1. TaN-terminated Ta₂N(112̄1) with a Sr(111) overlayer: r2SCAN+rVV10 work of separation 1.75 J/m², contact angle 0 degrees, spacing 2.71 Å
2. I-42d ZnSiAs2(110) on R-3m TlErS2(0001): r2SCAN+rVV10 work of separation 0.30 J/m², shortest distance across 2.79 Å, interface dipole 0.71 eV
3. Y₅Si₃/Si(001), with Sr segregated at the interface: r2SCAN with HSE06 band edges (remark: this method failed its lab check) electron barrier 0.13 eV, hole barrier 0.98 eV
4. Re/BeTe(110): r2SCAN with HSE06 band edges (remark: this method failed a lab check: a barrier's change between two contacts on one III–V crystal; this method failed a lab check: a barrier's change between two nitrides or other such compounds on Si or Ge) electron barrier 1.38 eV, hole barrier 1.03 eV
5. HfIr3 on 4H-SiC(000-1): r2SCAN with HSE06 band edges (remark: this method failed its lab check) electron barrier 1.22 eV, hole barrier 1.91 eV
6. In₀.₇₅Ga₀.₂₅As₀.₅₆₂₅Sb₀.₄₃₇₅–GaSb heterointerface on GaSb(001): HSE06 + spin-orbit coupling electron barrier from the first layer into the second 0.629 eV, hole barrier from the first layer into the second -0.210 eV, theoretical first layer's gap 0.170 eV, theoretical second layer's gap 0.589 eV
7. cubic CdF₂(111) on top of SiO₂(110) [I4̄2d]: r2SCAN+rVV10 with HSE06 band edges valence offset (film less substrate) -1.00 eV, conduction offset (film less substrate) -3.60 eV
8. hexagonal Ti(101̄0)/cubic PbS(100): r2SCAN+rVV10 (remark: this method failed a lab check: work of separation) work of separation 2.99 J/m²
9. cubic Rb₂O(110) on top of orthorhombic ScAlN₂(110) [wurtzite (10-10)]: r2SCAN+rVV10 with HSE06 band edges valence offset (film less substrate) -0.04 eV, conduction offset (film less substrate) -1.50 eV
10. PbFCl-type LaSF(001) on top of orthorhombic Sb₂S₃(100): r2SCAN+rVV10 with HSE06 band edges valence offset (film less substrate) -0.98 eV, conduction offset (film less substrate) -0.41 eV
11. a-Zn₀.₉Zr₀.₁O₁.₁/4H-SiC interface: dielectric-dependent PBE0 (remark: a learned potential made the glass) theoretical insulator gap 3.317 eV
12. In₀.₆₈₇₅Al₀.₃₁₂₅P–Al₀.₀₆₂₅Ga₀.₉₃₇₅As heterointerface on GaAs(001): HSE06 + spin-orbit coupling electron barrier from the first layer into the second -0.256 eV, hole barrier from the first layer into the second -0.507 eV, theoretical first layer's gap 2.137 eV, theoretical second layer's gap 1.373 eV
13. tetragonal CrO₂(101)/hexagonal BeO(101̄0): r2SCAN+rVV10 shortest distance across 1.62 Å, interface dipole -0.67 eV
14. a-ZrO₂ with a crystalline Cr₃Mo overlayer: r2SCAN with HSE06 band edges (remark: a learned potential made the glass; doubtful) hole barrier 3.907 eV
15. R-3m YOF(0001) on Im-3m Ta(100): r2SCAN+rVV10 (remark: an idealized interface; this method failed its lab check) inverse interface capacitance with relaxed ions -0.7 m²/F, added equivalent oxide thickness with relaxed ions -0.2 Å
16. a-ZrO₂ with a Hf₃Ag overlayer: r2SCAN with HSE06 band edges (remark: a learned potential made the glass; doubtful) hole barrier 4.187 eV